Computed values

[r²SCAN+rVV10] MgAl2TeSe3 (P1): first-neighbor distance r(Al–Se) = 2.40 angstrom, first-neighbor distance r(Mg–Se) = 2.58 angstrom, first-neighbor distance r(Al–Te) = 2.60 angstrom
[DFT (r2SCAN)] tetragonal Y2FePt3Si4 (P-4m2): first-neighbor distance r(Fe–Si) = 2.42 angstrom, first-neighbor distance r(Pt–Si) = 2.42 angstrom, first-neighbor distance r(Y–Si) = 3.13 angstrom
[DFT (r2SCAN)] Hf2Ir6B (Fm-3m): first-neighbor distance r(Ir–B) = 2.07 angstrom, first-neighbor distance r(Hf–Ir) = 2.85 angstrom
[r²SCAN+rVV10] rhombohedral SmH2I (R-3m): first-neighbor distance r(Sm–H) = 2.28 angstrom, first-neighbor distance r(Sm–I) = 3.15 angstrom
[r²SCAN+rVV10] triclinic C18H26N2O10P2 (P-1): first-neighbor distance r(H–O) = 1.01 angstrom, first-neighbor distance r(H–N) = 1.05 angstrom, first-neighbor distance r(C–H) = 1.08 angstrom, first-neighbor distance r(C–O) = 1.22 angstrom, C–C nearest-neighbor distance = 1.37 angstrom, first-neighbor distance r(P–O) = 1.50 angstrom
[r²SCAN+U] K2VF5·H2O (C2/c): first-neighbor distance r(O–H) = 0.98 angstrom, first-neighbor distance r(H–F) = 1.59 angstrom, first-neighbor distance r(V–F) = 1.91 angstrom, first-neighbor distance r(K–F) = 2.66 angstrom
[DFT (r2SCAN)] monoclinic Y10Si3Se7 (C2/m): first-neighbor distance r(Y–Si) = 2.80 angstrom, first-neighbor distance r(Y–Se) = 2.89 angstrom
[DFT (r2SCAN)] tetragonal Gd3Cu2CmO8 (P4mm): first-neighbor distance r(Cu–O) = 1.94 angstrom, first-neighbor distance r(Gd–O) = 2.27 angstrom, d_NN(Cm–O) = 2.30 angstrom
[DFT (r2SCAN)] monoclinic K2Mg2TeO6 (C2/m): first-neighbor distance r(Te–O) = 1.94 angstrom, first-neighbor distance r(Mg–O) = 2.10 angstrom, first-neighbor distance r(K–O) = 2.69 angstrom
[DFT (r2SCAN)] trigonal Ta4Au2CN (P-3m1): first-neighbor distance r(Ta–N) = 2.15 angstrom, first-neighbor distance r(Ta–C) = 2.17 angstrom, first-neighbor distance r(Ta–Au) = 2.87 angstrom
[DFT (r2SCAN)] cubic Mg2Pd6H (Fm-3m): first-neighbor distance r(Pd–H) = 1.99 angstrom, first-neighbor distance r(Mg–Pd) = 2.80 angstrom
[DFT (r2SCAN)] La2Pt4AuAs3 (P-4m2): first-neighbor distance r(Pt–As) = 2.41 angstrom, first-neighbor distance r(Pt–Au) = 2.63 angstrom, first-neighbor distance r(La–Pt) = 3.35 angstrom
[DFT (r2SCAN)] tetragonal CaRh2As2 (I4/mmm): first-neighbor distance r(Rh–As) = 2.46 angstrom, first-neighbor distance r(Ca–As) = 3.21 angstrom
[DFT (r2SCAN)] tetragonal DyIr2Si2 (P4/nmm): first-neighbor distance r(Ir–Si) = 2.35 angstrom, first-neighbor distance r(Dy–Ir) = 3.12 angstrom
[DFT (r2SCAN)] monoclinic Sr2GaIrO6 (C2/m): first-neighbor distance r(Ga–O) = 1.96 angstrom, first-neighbor distance r(Ir–O) = 1.96 angstrom, first-neighbor distance r(Sr–O) = 2.53 angstrom
[DFT (r2SCAN)] hexagonal Ni2TiGa (P6_3/mmc): first-neighbor distance r(Ni–Ga) = 2.39 angstrom, first-neighbor distance r(Ni–Ti) = 2.56 angstrom
[r²SCAN+rVV10] triclinic RbTiSe3 (P-1): first-neighbor distance r(Ti–Se) = 2.39 angstrom, Se–Se nearest-neighbor distance = 2.43 angstrom, first-neighbor distance r(Rb–Se) = 3.46 angstrom
[r²SCAN+rVV10] tetragonal Ba2InBi4 (I4/mmm): first-neighbor distance r(Ba–In) = 3.44 angstrom, Bi–Bi nearest-neighbor distance = 3.44 angstrom
[r²SCAN+rVV10] Hg3Ga4I4 (C2/m): first-neighbor distance r(Hg–Ga) = 2.84 angstrom, Hg–Hg nearest-neighbor distance = 3.00 angstrom, first-neighbor distance r(Ga–I) = 3.07 angstrom
[DFT (r2SCAN)] cubic Ca12Ni6In (Im-3): Ni–Ni nearest-neighbor distance = 2.24 angstrom, first-neighbor distance r(Ca–Ni) = 2.84 angstrom, first-neighbor distance r(Ca–In) = 3.61 angstrom
[DFT (r2SCAN)] monoclinic La8Co2In (C2/m): first-neighbor distance r(La–Co) = 2.42 angstrom, first-neighbor distance r(La–In) = 3.45 angstrom
[DFT (r2SCAN)] orthorhombic NbW6Mo (Cmmm): first-neighbor distance r(Nb–W) = 2.75 angstrom, first-neighbor distance r(W–Mo) = 2.75 angstrom, W–W nearest-neighbor distance = 2.75 angstrom
[DFT (r2SCAN)] Y2IrSn (P4/mmm): first-neighbor distance r(Y–Ir) = 2.96 angstrom, first-neighbor distance r(Y–Sn) = 3.34 angstrom
[r²SCAN+U] CrNpMoO6 (P-31c): first-neighbor distance r(Cr–O) = 1.98 angstrom, first-neighbor distance r(Np–O) = 2.08 angstrom, first-neighbor distance r(Mo–O) = 2.13 angstrom
[r²SCAN+rVV10] triclinic C8H12Cl4N4S2Zn (P-1): first-neighbor distance r(Zn–Cl) = 2.25 angstrom
[r²SCAN+rVV10] trigonal AgV2S4 (P3m1): first-neighbor distance r(V–S) = 2.34 angstrom, first-neighbor distance r(Ag–S) = 2.41 angstrom
[r²SCAN+rVV10] tetragonal La2Pd2Bi (P4/mbm): Pd–Pd nearest-neighbor distance = 2.72 angstrom, first-neighbor distance r(La–Pd) = 2.99 angstrom, first-neighbor distance r(Pd–Bi) = 3.10 angstrom
[DFT (r2SCAN)] orthorhombic YPt2Au3 (Imm2): Au–Au nearest-neighbor distance = 2.69 angstrom, first-neighbor distance r(Pt–Au) = 2.69 angstrom, first-neighbor distance r(Y–Pt) = 3.09 angstrom
[DFT (r2SCAN)] orthorhombic Li6NBr3 (Ibca): first-neighbor distance r(Li–N) = 1.92 angstrom, first-neighbor distance r(Li–Br) = 2.52 angstrom
[DFT (r2SCAN)] orthorhombic TaRu2P (Pnma): first-neighbor distance r(Ru–P) = 2.28 angstrom, first-neighbor distance r(Ta–P) = 2.68 angstrom
[r²SCAN+rVV10] Na2CeNpTe4 (P2/m): first-neighbor distance r(Np–Te) = 3.17 angstrom, first-neighbor distance r(Ce–Te) = 3.19 angstrom, first-neighbor distance r(Na–Te) = 3.23 angstrom
[r²SCAN+rVV10] Na2BaH4 (Cmcm): first-neighbor distance r(Na–H) = 2.22 angstrom, first-neighbor distance r(Ba–H) = 2.63 angstrom